Calculated properties

At the HSE06 on r2SCAN geometries level, an In atom (bonded to 5 O and 1 H; to 5 O without the defect; 1.95 Å from the defect) at interstitial H (charge -1; as H on metal; nearest metals Zn at 1.7 Å, In at 2.0 Å, Ga at 2.4 Å, Zn at 3.0 Å and Ga at 3.1 Å) in amorphous InGaZnO4 (cooled at 3 K/ps) (remark: such values missed their lab check, which had only other elements; a learned potential made the glass; usually not the lowest form at this charge; the sign means little, as η is near 1) shows a C_Q (e²qQ/h) of ¹¹⁵In of 235 MHz.

According to HSE06 on r2SCAN geometries, an In atom (bonded to 5 O; 3.83 Å from the defect) at an O vacancy (charge +2; the missing O was bonded to 2 In and 2 Zn; nearest metals In at 2.2 Å, In at 2.3 Å, Zn at 2.4 Å, Zn at 2.8 Å and Zn at 3.0 Å) in non-crystalline In–Ga–Zn oxide with [In]:[Ga]:[Zn] = 3:1:1 (remark: such values missed their lab check, which had only other elements; a learned potential made the glass) has a C_Q (e²qQ/h) of ¹¹⁵In of 282 MHz.

At the r2SCAN level, an In atom (bonded to 6 O; 3.45 Å from the defect) at interstitial H (charge +1; as a hydroxyl; nearest metals In at 2.4 Å, In at 2.8 Å, In at 2.8 Å, In at 2.9 Å and Ga at 3.0 Å) in non-crystalline In–Ga–Zn oxide with [In]:[Ga]:[Zn] = 4:1:1 (remark: such values missed their lab check, which had only other elements; a learned potential made the glass) shows a C_Q (e²qQ/h) of ¹¹⁵In of -143 MHz and an EFG asymmetry parameter η of 0.33.

At the HSE06 on r2SCAN geometries level, an In atom (bonded to 5 O; to 6 O without the defect; 2.54 Å from the defect) at an O vacancy (charge +2; the missing O was bonded to 3 In; nearest metals In at 2.1 Å, In at 2.3 Å, In at 2.5 Å, In at 2.9 Å and In at 3.4 Å) in amorphous In-Ga-Zn oxide (In:Ga:Zn = 10:1:1) (remark: such values missed their lab check, which had only other elements; a learned potential made the glass) shows a C_Q (e²qQ/h) of ¹¹⁵In of 294 MHz.

According to HSE06 on r2SCAN geometries, an In atom (bonded to 6 O at 2.12 to 2.24 Å) in non-crystalline In–Ga–Zn oxide with [In]:[Ga]:[Zn] = 2:1:2 (quenched sample no. 3, free of defects) (remark: such values missed their lab check, which had only other elements; a learned potential made the glass) has a C_Q (e²qQ/h) of ¹¹⁵In of -188 MHz.

According to LAK on r2SCAN geometries, an In atom (bonded to 4 O; 3.39 Å from the defect) at an O vacancy (charge +2; the missing O was bonded to 2 In, 1 Ga and 1 Zn; nearest metals In at 2.0 Å, Zn at 2.3 Å, Ga at 2.3 Å, In at 2.7 Å and In at 3.4 Å) in non-crystalline In–Ga–Zn oxide with [In]:[Ga]:[Zn] = 4:2:3 (remark: such values missed their lab check, which had only other elements; a learned potential made the glass; the structure isn't a minimum in HSE06) has a C_Q (e²qQ/h) of ¹¹⁵In of -171 MHz.

According to r2SCAN, an In atom (with a share of the trapped electrons; neighbours O at 2.09, 2.14, 2.14 and 2.47 Å; nearest metal In at 3.04 Å; 4.18 Å from the defect) at interstitial H (charge -1; as a hydroxyl; nearest metals In at 2.3 Å, In at 2.6 Å, In at 2.7 Å, In at 2.8 Å and In at 3.0 Å) in amorphous In2O3 (a-In2O3) (remark: such values missed their lab check, which had only other elements; a learned potential made the glass; it may ionize in a larger cell; metals trap two of the electrons, and in HSE06 such forms are almost never as stable as charge +1; includes a lasting rearrangement of the glass; the sign means little, as η is near 1) has a C_Q (e²qQ/h) of ¹¹⁵In of -204 MHz and an EFG asymmetry parameter η of 0.99.

According to r2SCAN with semicore states, an In atom (bonded to 5 O at 2.07 to 2.25 Å) in amorphous oxide of In and Ga in the atomic ratio 1:2 (quenched sample no. 2, free of defects) (remark: such values missed their lab check, which had only other elements; a learned potential made the glass) has a C_Q (e²qQ/h) of ¹¹⁵In of -295 MHz.

According to r2SCAN with semicore states, an In atom (bonded to 5 O at 2.07 to 2.18 Å) in amorphous oxide of In and Ga in the atomic ratio 3:1 (quenched sample no. 3, free of defects) (remark: such values missed their lab check, which had only other elements; a learned potential made the glass) has a C_Q (e²qQ/h) of ¹¹⁵In of -228 MHz.

According to LAK on r2SCAN geometries, an In atom (bonded to 5 O at 2.07 to 2.28 Å) in non-crystalline In–Ga–Zn oxide with [In]:[Ga]:[Zn] = 3:1:2 (quenched sample no. 4, free of defects) (remark: such values missed their lab check, which had only other elements; a learned potential made the glass) has a C_Q (e²qQ/h) of ¹¹⁵In of -294 MHz.